According to a learned potential, glassy Si$_{0.45}$Y$_{0.36}$Al$_{0.19}$O$_{1.725}$ has a mass density ρ$_{m}$ of 3.500 g cm⁻³, a total atomic number density of 74.25 atoms/nm³ and an average cation CN of 4.985.
At the r2SCAN level, melt-quenched amorphous B$_{31}$Mo$_{12}$W$_{57}$ (remark: a learned potential made the glass) shows a material density of 15.21 g cm⁻³, an average coordination number of 11.7, a bond length (mean) of 2.650 Å and a ΔE$_{f}$ of 0.0721 eV per atom.
According to r2SCAN, glassy As$_{19}$Se$_{37}$Si$_{31}$Te$_{13}$ (remark: a learned potential made the glass) has an ε(0) of 8.15.
At the r2SCAN level, melt-quenched amorphous B$_{16}$Cr$_{6}$Fe$_{78}$ (remark: a learned potential made the glass) shows a material density of 7.339 g cm⁻³, an average coordination number of 12.3, a bond length (mean) of 2.507 Å and a ΔE$_{f}$ of 0.0856 eV per atom.
According to r2SCAN, glassy Ga$_{0.54}$Ge$_{0.26}$W$_{0.2}$O$_{1.93}$ (remark: a learned potential made the glass) has an ε(0) of 9.04.
At the r2SCAN+rVV10 level, glassy SiO$_{x}$N$_{y}$ (N/(N+O) = 0.78) (remark: a learned potential made the glass) shows a material density of 2.905 g cm⁻³, a Young's modulus of 210 GPa, a mean coordination of the cations of 4.01, a bond length (mean) of 1.724 Å and a ΔE$_{f}$ of -1.40 eV per atom.
At the r2SCAN level, glassy Ta$_{0.45}$Si$_{0.35}$La$_{0.2}$O$_{2.125}$ (remark: a learned potential made the glass) shows a formation energy E$_{f}$ of -3.102 eV per atom.
At the r2SCAN with HSE06's shift level, amorphous Sb41S36Se23 (remark: a learned potential made the glass; this method failed a lab check: Tauc gap, between like materials) shows a calculated E$_{Tauc}$ of 1.59 eV.
At the r2SCAN level, amorphous Ca55La25Ti20 (remark: a learned potential made the glass) shows a material density of 3.003 g cm⁻³, an average coordination number of 12.2, a bond length (mean) of 3.703 Å and a ΔE$_{f}$ of 0.186 eV per atom.
At the r2SCAN+rVV10 level, glassy Si$_{0.75}$B$_{0.15}$Al$_{0.1}$O$_{x}$N$_{y}$ (N/(N+O) = 0.49) (remark: a learned potential made the glass) shows a material density of 2.618 g cm⁻³, a Young's modulus of 147 GPa, a mean coordination of the cations of 3.83, a bond length (mean) of 1.672 Å and a ΔE$_{f}$ of -1.91 eV per atom.
At the HSE06 level, glassy As$_{22}$Ga$_{15}$Ge$_{9}$S$_{54}$ (remark: a learned potential made the glass) shows a calculated E$_{g}$ excluding tail states of 2.56 eV.
According to r2SCAN with HSE06's shift, glassy Sn$_{0.5}$Ge$_{0.28}$W$_{0.17}$Al$_{0.05}$O$_{2.145}$ (remark: a learned potential made the glass) has a calculated E$_{Tauc}$ of 3.40 eV and an optical constant n at 633 nm of 1.923.
According to r2SCAN, glassy Zr$_{0.54}$Ti$_{0.46}$O$_{2}$ (remark: a learned potential made the glass) has an ε(0) of 26.1.
According to r2SCAN+rVV10, amorphous Sb60P10S21Te9 (remark: a learned potential made the glass) has a material density of 5.295 g cm⁻³, a Young's modulus of 27.7 GPa, an average coordination number of 2.84, a bond length (mean) of 2.713 Å and a ΔE$_{f}$ of 0.0224 eV per atom.
According to r2SCAN with HSE06's shift, glassy Ge$_{18}$Sb$_{26}$Se$_{47}$Te$_{9}$ (remark: a learned potential made the glass; this method failed a lab check: Tauc gap, between like materials) has a calculated E$_{Tauc}$ of 1.03 eV.
According to r2SCAN+rVV10, glassy Si$_{0.71}$B$_{0.13}$Al$_{0.08}$Y$_{0.08}$O$_{1.855}$ (remark: a learned potential made the glass) has a material density of 2.458 g cm⁻³, a Young's modulus of 64.8 GPa, a mean coordination of the cations of 4.00, a bond length (mean) of 1.682 Å and a ΔE$_{f}$ of -2.99 eV per atom.
At the r2SCAN with HSE06's shift level, glassy Ga$_{0.54}$In$_{0.46}$O$_{1.5}$ (remark: a learned potential made the glass) shows an optical constant n at 633 nm of 2.011.
At the r2SCAN+rVV10 level, glassy Ta$_{0.5}$Bi$_{0.38}$Ti$_{0.12}$O$_{2.06}$ (remark: a learned potential made the glass) shows a material density of 7.761 g cm⁻³, a Young's modulus of 73.9 GPa, a mean coordination of the cations of 5.65, a bond length (mean) of 2.105 Å and a ΔE$_{f}$ of -2.55 eV per atom.
At the r2SCAN+rVV10 level, glassy Zr$_{0.86}$Ti$_{0.14}$O$_{2}$ (remark: a learned potential made the glass) shows a material density of 5.191 g cm⁻³, a Young's modulus of 137 GPa, a mean coordination of the cations of 6.36, a bond length (mean) of 2.105 Å and a ΔE$_{f}$ of -3.61 eV per atom.
At the r2SCAN+rVV10 level, glassy La$_{0.5}$Pb$_{0.19}$Hf$_{0.17}$Bi$_{0.14}$O$_{1.49}$ (remark: a learned potential made the glass) shows a material density of 7.487 g cm⁻³, a Young's modulus of 67.8 GPa, a mean coordination of the cations of 5.70, a bond length (mean) of 2.360 Å and a ΔE$_{f}$ of -2.99 eV per atom.
According to r2SCAN with HSE06's shift, glassy Hf$_{0.94}$Si$_{0.06}$O$_{x}$N$_{y}$ (N/(N+O) = 0.5) (remark: a learned potential made the glass) has a calculated E$_{Tauc}$ of 3.32 eV and an optical constant n at 633 nm of 2.444.
According to r2SCAN with HSE06's shift, glassy As$_{15}$Ga$_{30}$Se$_{55}$ (remark: a learned potential made the glass) has an optical constant n at 1550 nm of 2.671.
At the r2SCAN with HSE06's shift level, glassy Ge$_{26}$S$_{22}$Se$_{52}$ (remark: a learned potential made the glass) shows an optical constant n at 1550 nm of 2.291.
According to r2SCAN, amorphous Si69La24Ca7 oxynitride with 22% N (remark: a learned potential made the glass) has an ε(0) of 10.1.
According to r2SCAN, glassy S$_{35}$Sb$_{29}$Se$_{36}$ (remark: a learned potential made the glass) has an ε(0) of 17.0.
At the r2SCAN with HSE06's shift level, glassy N$_{0.55}$Si$_{0.45}$ (2.654 g/cm3) (remark: a learned potential made the glass; this method failed a lab check: refractive index) shows an optical constant n at 633 nm of 2.150.
At the r2SCAN+rVV10 level, glassy C$_{0.95}$Si$_{0.05}$ (3.483 g/cm3) (remark: a learned potential made the glass) shows a Young's modulus of 859 GPa, an average coordination number of 3.97, a bond length (mean) of 1.566 Å, a ΔE$_{f}$ of 0.624 eV per atom and a mean normal stress (positive in compression) of 25 GPa.
At the r2SCAN+rVV10 level, glassy Bi$_{0.42}$Nb$_{0.3}$Ti$_{0.28}$O$_{1.94}$ (remark: a learned potential made the glass) shows a material density of 6.261 g cm⁻³, a Young's modulus of 68.1 GPa, a mean coordination of the cations of 5.61, a bond length (mean) of 2.112 Å and a ΔE$_{f}$ of -2.46 eV per atom.
At the HSE06 level, glassy As$_{24}$Ge$_{25}$S$_{51}$ (remark: a learned potential made the glass) shows a calculated E$_{g}$ excluding tail states of 2.41 eV.
According to r2SCAN+rVV10, glassy La$_{0.46}$Ta$_{0.45}$Hf$_{0.09}$O$_{1.995}$ (remark: a learned potential made the glass) has a material density of 7.381 g cm⁻³, a Young's modulus of 93.9 GPa, a mean coordination of the cations of 6.56, a bond length (mean) of 2.259 Å and a ΔE$_{f}$ of -3.47 eV per atom.
At the r2SCAN with HSE06's shift level, glassy Zn$_{0.59}$Ge$_{0.21}$W$_{0.2}$O$_{1.61}$ (remark: a learned potential made the glass) shows a calculated E$_{Tauc}$ of 3.91 eV and an optical constant n at 633 nm of 1.940.
At the r2SCAN+rVV10 level, amorphous Sb31Si19Ga14Te36 (remark: a learned potential made the glass) shows a material density of 5.243 g cm⁻³, a Young's modulus of 32.6 GPa, an average coordination number of 3.15, a bond length (mean) of 2.679 Å and a ΔE$_{f}$ of -0.00613 eV per atom.